Simulation summary

r2SCAN + transition-state theory gives interstitial O in amorphous In-Ga-Zn oxide (In:Ga:Zn = 1:1:4) (mean over sites) (remark: a learned potential made the glass; not checked against measurements; it may sooner change its charge at some sites; a lower hop is often missed) a log₁₀(k/s⁻¹) for the lowest-barrier hop of the excess oxide ion, q = -2, 100 °C of 3.1, a log₁₀(k/s⁻¹) for the lowest-barrier hop of the excess oxide ion, q = -2, 250 °C of 5.9 and a log₁₀(k/s⁻¹) for the lowest-barrier hop of the excess oxide ion, q = -2, 400 °C of 7.4.
HSE06 on r2SCAN geometries gives a Ga atom (bonded to 4 O; 3.84 Å from the defect) at an O vacancy holding one H (charge -1; as H on metal; the missing O was bonded to 1 In and 2 Ga; nearest metals In at 1.8 Å, Ga at 1.8 Å, Ga at 2.4 Å, Zn at 2.8 Å and In at 2.9 Å) in amorphous In-Ga-Zn oxide (In:Ga:Zn = 2:3:1) (remark: such values missed their lab check; a learned potential made the glass; metals trap two of the electrons, and in HSE06 such forms are almost never as stable as charge +1) a ⁷¹Ga quadrupole coupling constant (C_Q) of 9.4 MHz.
RPBE//rev-vdW-DF2 predicts that dissociation of adsorbed SiH$_{2}$I$_{2}$ into SiHI$_{2}$* and H* on Si-terminated NiSi$_{2}$(111) bearing 1.7 PF$_{3}$ per nm² (periodic surface cell of 1.15 square nanometres) (remark: an adsorbed state may be short-lived) has a reverse E$_{a}$ relative to isolated adsorbed products of 1.60 eV.
CCSD(T)//ωB97X-D3(BJ) gives the gas-phase dissociative ionization e⁻ + SnMe3(NMe2) → SnMe2(NMe2) + CH3⁺ + 2 e⁻ (remark: not checked against measurements) a thermodynamic energy threshold E$_{thr}$ at 0 K of 12.65 eV.
r2SCAN+rVV10//rev-vdW-DF2 gives Rh(cyclo[C(CHCH3)CHCHCHCH]) adsorbed on Rh(100) (remark: the same calculation in rev-vdW-DF2 missed its lab check; an adsorbate's ring lies on the surface, and has nearly left its metal) a formation energy E$_{f}$ with respect to solid rhodium and gaseous CH$_{4}$ and H$_{2}$ of 5.75 eV.
harmonic transition-state theory on optB88-vdW//rev-vdW-DF2 predicts that the reaction Ir(EtCp)(cod)* → Ir(cod)* + (EtCp)* on Ir(111) precovered with 5.6 CO per nm² (1.61 nm² cell, cod: 1,5-cyclooctadiene) (remark: the same calculation in rev-vdW-DF2 missed its lab check on clean surfaces' barriers; the barrier may be too high, as the path starts above the reactants' lowest state; DFT didn't follow the whole path; may be too fast, as any rise to the separated fragments isn't counted) has a log10(k$_{1}$/s⁻¹), forward step, T = 200 °C of -1.7, a log10(k$_{1}$/s⁻¹), forward step, T = 300 °C of 0.8 and a log10(k$_{1}$/s⁻¹), forward step, T = 400 °C of 2.5.
r²SCAN predicts that a substitutional chromium impurity at the cerium site in ceria (CeO$_{2}$) in No. 225 has an unpaired electron count at charge +2 of 0.0, an unpaired electron count at charge 0 of 2 and a Cr local moment for q = 0 (PAW sphere) of 1.77 μB.
ωB97X-D3(BJ) gives the transition state of the gas-phase oxidative addition Rh(EtCp) + CH4 → RhH(EtCp)(CH3) (2-step reaction in the singlet state, step 2) a C–H distance (bond broken in the reaction) of 1.39 Å, a carbon-hydrogen bond order from Mayer analysis for the bond that the reaction breaks of 0.47, a Rh–C distance (bond formed in the reaction) of 2.16 Å, a Mayer bond order of the new Rh–C bond made by the reaction of 0.58, a Rh–H distance (bond formed in the reaction) of 1.60 Å and a Mayer bond order of the new Rh–H bond made by the reaction of 0.53.
PBEsol on HSE06 geometries gives a substitutional tin impurity at the silicon site adjacent to a substitutional gallium impurity at the silicon site in α-quartz silica in No. 154 (charge 0, spin 1/2, about C1 symmetry, nucleus: Si with 4 O at 1.60 to 1.62 Å, 3.79 Å from the atom with the most spin) a spin-up minus spin-down electron count in the atom's Voronoi cell of -0.001 electrons.
ωB97X-D3(BJ) predicts that the transition state for the gas-phase abstraction reaction In(CH$_{3}$)$_{3}$ + O → In(CH$_{2}$)(CH$_{3}$)$_{2}$ + OH (along the triplet reaction path) has a spin density summed over the first reactant's atoms of 1.36.
DD-PBE0 on r2SCAN geometries predicts that an extra Rh atom in organosilicate glass (SiCOH) with CH2 as a quarter of its bridges (charge +2, Fermi level at mid-gap, mean over cells' lowest sites) (remark: not checked against measurements; the glass is a bond-switching model; this method may prefer other sites) has a solution energy relative to an isolated Rh atom of 1.76 eV.
r²SCAN predicts that an O atom (bonded to 3 In and 1 Ga; 3.01 Å from the defect) at an O vacancy (charge 0; the missing O was bonded to 1 In, 1 Ga and 1 Zn; nearest metals Ga at 1.7 Å, In at 1.8 Å, Zn at 1.9 Å, Ga at 3.7 Å and In at 4.0 Å) in amorphous mixed oxide of indium, gallium and zinc in the atomic proportions 1:2:1 (remark: such values missed their lab check; a learned potential made the glass) has a C_Q (e²qQ/h) of ¹⁷O of -2.87 MHz and an asymmetry parameter of the nuclear quadrupole interaction of 0.17.
r2SCAN with semicore states predicts that a Ga atom (bonded to 4 O at 1.81 to 1.99 Å) in amorphous mixed oxide of indium, gallium and zinc in the atomic proportions 3:2:1 (non-defective cell, melt-quench realization 3) (remark: such values missed their lab check; a learned potential made the glass) has a ⁷¹Ga quadrupole coupling constant (C_Q) of -32.0 MHz.
HSE predicts that Cr on Al's site in luzonite Ga3AlAs4 in P-43m (an ordered alloy) (remark: less sure for a partly filled d or f shell; this method missed its lab check) has a (+1/0) level relative to the valence band maximum of 0.20 eV, a (+1/0) level's depth below the conduction band minimum of 1.48 eV, a (0/-1) level relative to the valence band maximum of 0.74 eV and a (0/-1) level's depth below the conduction band minimum of 0.93 eV.
r2SCAN+rVV10 gives Gd-doped polar orthorhombic Hf$_{0.5}$Zr$_{0.5}$O$_{2}$ (Pca2₁) with Gd on 12.5% of cation sites and charge-compensating vacancies on 3.12% of O sites (biaxially strained (0%) (111) film, single Hf$_{14}$Zr$_{14}$Gd$_{4}$O$_{62}$ SQS, coherent polarization reversal, O-crossing path through Pbcm (cation planes traversed)) (remark: not checked against measurements) an energy barrier to polarisation reversal, ΔE$_{b}$ of 167.3 meV per formula unit, a ΔE between final and initial polarization states, E$_{final}$ − E$_{initial}$, with dopants kept on their original sites of 26.0 meV per formula unit, a P$_{s}$ = ΔP/2 along the c axis of 69.8 μC cm⁻² and a P$_{s}$ along the film normal of 40.5 μC cm⁻².
LC-ωPBE-D3(BJ)/SMD//B3LYP-D4 gives the breaking of the germanium–silicon bond of Ge(OH)$_{3}$-SiH$_{3}$, a cluster mimicking SiGe, by the F⁻ anion with the NH$_{4}$⁺ cation in water (associative mechanism, 3 additional explicit waters, preformed etchant complex at 1 mol/L) (remark: this method missed its lab check) a G(reactant complex) − G(separated reactants) at 25 °C of 17.2 kJ/mol, a free energy of the Ge–F bond-forming transition state TS1 relative to the isolated reactants at 25 °C of 31.0 kJ/mol, a free energy ΔG of the reaction intermediate referenced to infinitely separated reactants (adduct, 25 °C) of 28.6 kJ/mol, a free-energy change from the separated reactants to the second transition state (Ge–Si bond scission accompanied by hydrogen transfer) at 25 °C of 165.1 kJ/mol and a free energy of the product complex with respect to the isolated reactants at 25 °C of 4.3 kJ/mol.
optB88-vdW on rev-vdW-DF2 geometries gives an ordered monolayer of the phosphonic acid C4H11O3P (R-PO(OH)2 → RPO3H* + ½ H2, R = butyl) on adsorbate-free Pt(111) surface (packing density 5 molecules/nm², 1 per supercell) (remark: not checked against measurements; noisy by about 0.05 eV) a work function of the bare surface of 5.99 eV.
ωB97M-V/SMD//B3LYP-D4 gives the wet-etch step in which H$_{3}$PO$_{4}$ in water breaks the Si-O bond of the SiO$_{2}$ cluster model SiF$_{3}$-OSi(OH)$_{3}$ (associative pathway, 6 additional explicit waters, etchant concentration 1 mol/L) (remark: this method missed its lab check; no saddle was found, so a constrained structure stands in for it) a relative electronic energy of TS1 (Si–O bond forming, separated reactants = 0) of -42.1 kJ/mol.
r2SCAN on HSE06 geometries predicts that W on Al's site in wurtzite AlN in P63mc (charge 0, spin 3/2, about Cs symmetry, nucleus: N with 3 Al at 1.86 to 1.88 Å and 1 W at 2.18 Å, 2.18 Å from the atom with the most spin) (remark: the ground state is unsure; in a test radical the isotropic part was over 25% off the all-electron value) has an isotropic hyperfine parameter A$_{iso}$ of ¹⁴N of 10.4 MHz and a ¹⁴N anisotropic hyperfine constant b (A∥ = a + 2b) of 0.69 MHz.
ωB97M-V/SMD//B3LYP-D4 gives aqueous H$_{2}$O$_{2}$/NH$_{3}$ oxidation of the Si-H bond, with Si(SiH$_{3}$)(OH)$_{2}$-H as a cluster model of silicon (+3 explicit H2O, [preassociated etchant] = 1 M, stepwise oxidation) (remark: this method missed its lab check; the change with temperature is unreliable) an overall free-energy barrier ΔG‡ (80 °C, largest climb from the reactants or any earlier minimum) of 87.5 kJ/mol and a log10 of the Eyring rate constant per bond (s⁻¹) at 80 °C and 1 M preassociated etchant of -0.1.
LDA gives perovskite BaZrO3 with 1 Al for Zr and 1 F for O in 8 formula units (lowest arrangement found, stress-free, space group P4, pseudocubic axes a ≤ b ≤ c) (remark: not checked against measurements; its symmetry isn't settled) a lattice constant a of 4.099 Å, a unit-cell dimension b of 4.099 Å, a cell length c of 4.149 Å, a cell volume per formula unit of 69.72 Å^3 and a mean angle subtended at a shared anion by adjacent octahedral cations of 173.4 degrees.
HSE gives interstitial H near the a-HfO$_{2}$/a-Al$_{2}$O$_{3}$ interface (within amorphous Al$_{2}$O$_{3}$, 1.1 Å off interface 1, attached to 1 O in charge state q = +1, to 1 Al and 1 Hf in charge state q = -1) (remark: one site in one model; its depth differs with its charge; this method missed its lab check) a thermodynamic transition level ε(+1/-1) relative to the valence band maximum of amorphous HfO$_{2}$ of 3.68 eV, a depth of the (+1/-1) defect level below the conduction band edge of amorphous HfO$_{2}$ of 1.87 eV, a thermodynamic transition level ε(+1/-1) relative to the valence band maximum of amorphous Al$_{2}$O$_{3}$ of 3.79 eV and a depth of the (+1/-1) defect level below the conduction band edge of amorphous Al$_{2}$O$_{3}$ of 1.65 eV.
ωB97M-V//ωB97X-D3(BJ) gives the gas-phase electron-impact dissociative ionization e + TeH(NiPr$_{2}$) → Te(NiPr$_{2}$)⁺ + H + 2e (remark: not checked against measurements; a ground state's spin is unsure; spin-contaminated) a thermodynamic energy threshold E$_{thr}$ at 0 K of 9.61 eV.
PW6B95-D3(BJ)//ωB97X-D3(BJ) predicts that the gas-phase silylation Ni(CH2CHCH2)Cp + SiHCl3 → Ni(SiCl3)Cp + CH3CHCH2 (remark: not checked against measurements; part of the path wasn't followed, so the barrier may be higher) has a ΔH‡ (298 K, singlet path, vs. separated reactants) of 58.4 kJ/mol.
PBE0-D3(BJ) on r2SCAN+rVV10 geometries gives the reaction Si-O + HCl → Si-Cl + H-O of one molecule with one Si-O bond in Al$_{2}$SiO$_{5}$ glass (at one 1.57 Å bond of the attacked SiO4 unit, selected for low transition-state energy, the leaving O bridging 1 Si and 1 Al at an angle of 134°) (remark: not checked against measurements; a learned potential made the glass; other bonds change too; the search is unsure in glasses with a metal; includes a lasting rearrangement of the glass) a ΔE(free molecule + empty glass → pre-reaction complex) of 0.29 eV.
LAK on r2SCAN geometries predicts that an O atom (bonded to 2 In and 2 Zn; 3.07 Å from the defect) at an O vacancy holding two H (charge 0; as two H on metals; the missing O was bonded to 4 Zn; nearest metals Zn at 1.9 Å, Zn at 1.9 Å, Zn at 1.9 Å, Zn at 2.2 Å and Ga at 3.5 Å) in amorphous mixed oxide of indium, gallium and zinc in the atomic proportions 5:1:6 (remark: such values missed their lab check; a learned potential made the glass) has a C_Q (e²qQ/h) of ¹⁷O of -1.46 MHz.
r2SCAN-D4/SMD//B3LYP-D4 predicts that the wet-chemical oxidation by H$_{2}$O$_{2}$ of the Si-C bond of Si(OH)F$_{2}$-CH$_{2}$SiH$_{3}$, a molecular cluster representing SiC or SiCO, in water (with 3 extra water molecules treated explicitly, 1 mol L⁻¹ etchant, oxidation via a multistep mechanism) (remark: this method missed its lab check; in ωB97M-V/SMD it lies below a neighboring minimum, so is no barrier from that side) has a first transition-state free energy with respect to infinitely separated reactants (silicon–oxygen bond formation and hydrogen transfer, 25 °C) of 42.6 kJ/mol.
HISS predicts that the hydrogen interstitial in cubic zinc telluride (net spin moment: 0 μB for charge +1, 1 μB for charge 0) (remark: one charge is never the lowest (negative U); such values missed their lab check) has a full width at half maximum of the emission band at 0 K for hole capture at charge 0 of 0.26 eV.
transition-state theory with Eckart tunneling on ωB97M-V//ωB97X-D3(BJ) predicts that the gas-phase reaction Mo(CH2CHCH2)Cp(CO)2 + GeH$_{4}$ → MoHCp(CO)2 + GeH$_{3}$CH$_{2}$CHCH$_{2}$ (remark: not checked against measurements) has a log10 k at 100 °C (high-pressure limit, k in cm³ molecule⁻¹ s⁻¹) of -36.3, a log10 k at 200 °C (high-pressure limit, k in cm³ molecule⁻¹ s⁻¹) of -31.5, a log10 k at 300 °C (high-pressure limit, k in cm³ molecule⁻¹ s⁻¹) of -28.3 and a log10 k at 400 °C (high-pressure limit, k in cm³ molecule⁻¹ s⁻¹) of -26.0.
r2SCAN+rVV10//rev-vdW-DF2 gives the reaction HfCp(NH)Cl2* → HfCpCl2* + NH* on Hf/N-terminated HfN(100) (remark: this method puts whole depositions too far uphill) a reaction energy with each species adsorbed separately of 1.37 eV.
r2SCAN+rVV10+SOC gives (CO)_S defect in isolated 1L 1T-SnS$_{2}$ (remark: such values missed their lab check) a (-1/-2) level relative to the valence band maximum of 2.58 eV, a (-1/-2) level's depth below the conduction band minimum of -0.62 eV and a defect level ε(-1/-2) with respect to the vacuum level of -4.53 eV.
ωB97M-V/SMD//B3LYP-D4 predicts that hydrolysis of the Si–O bond in the SiO$_{2}$ cluster model Si(OH)$_{2}$F-OSi(OH)$_{3}$ by H2O in aqueous solution (associative path, 1 extra explicit water, pure water) (remark: this method missed its lab check) has a ΔE$_{elec}$ of the product complex vs. separated reactants of -29.3 kJ/mol.